Calculated properties

Formula  Symmetry  Case  Method  Remark  Formation energy [eV per atom]  experiment
InSb3STe5  Cm  -  PET-OMAD-S (machine-learned potential)  doubtful: it includes the strain energy of another functional's geometry  -0.2  -
ScZrCoSi2  C2/m  -  N12  -  -1.1  -
CH3SiNO  Pnma  -  rVV10  -  -0.4  -
Pt3Co2  Cmmm  -  HSE06  -  -0.3  -
Ti2MoS6  -  2D form  r²SCAN  -  -1.1  -
Ca2GaTe4  P21/m  -  r²SCAN  -  -1.1  -
Zr2CoNiSb2  P-4m2  -  MACE-MPA-0 (machine-learned potential)  -  -0.8  -
FePd7  Fm-3m  -  HSE06  doubtful: it includes the strain energy of another functional's geometry  -0.2  -
Ca2MgHgSb4  I-4m2  -  SOGGA  doubtful: it includes the strain energy of another functional's geometry  -0.6  -
KH2PO3S  Cm  -  r²SCAN  -  -1.7  -
Al6As3Sb2Bi  C2/m  -  SevenNet-0 (machine-learned potential)  -  -0.1  -
La2ZnSi  P4/mmm  -  TM  doubtful: it includes the strain energy of another functional's geometry  -0.5  -
Sc4RhCu3  P4/mmm  -  r²SCAN  -  -0.5  -
Co2MnNi6  C2/m  -  HSE06  -  -0.2  -
Ti2TaAl  P4/mmm  -  WC  -  -0.2  -
YGe2  Cmcm  -  LDA  doubtful: it includes the strain energy of another functional's geometry  -0.7  -
Li2InMnSe4  P2/m  -  PBEsol  -  -0.7  -
zinc blende SnTe  -  -  PET-MAD-S 1.6 (machine-learned potential)  -  0.0  SnTe (Fm-3m): formation enthalpy -60.7 kJ/mol (298 K)
FeAlGe  I4mm  -  LDA  -  -0.2  -
SrMg2Ag  Cmcm  -  LAK  doubtful: it includes the strain energy of another functional's geometry  -0.1  -
BaSrHfS4  Cmmm  -  r²SCAN  -  -2.2  -
Si2Ge  P63/mmc  -  PBEsol  -  0.4  -
La3SnN2  I4/mmm  -  revTPSS  doubtful: it includes the strain energy of another functional's geometry  -1.1  -
LaGaTeSe  Pm  -  r²SCAN  -  -1.4  -
PbCd3SeTe3  Pmm2  -  HSE06  -  -0.5  -
Pb2CdSnS4  R-3m  -  r2SCAN+SOC  -  -0.6  -
Ti2Al2C3  C2/m  -  r²SCAN  -  -0.5  -
Hf2TaTiCr8  P-4m2  -  HSE06  -  0.6  -
AuZn2Ge  P4/mmm  -  SCAN  -  0.0  -
LiZn2ScO4  Aem2  -  HSE06  -  -2.3  -
Sr3Mg2Bi4  C2/m  -  TPSS  doubtful: it includes the strain energy of another functional's geometry  -0.7  -
NaGaCr2O8  C2/m  -  LAK  doubtful: it includes the strain energy of another functional's geometry  -1.9  -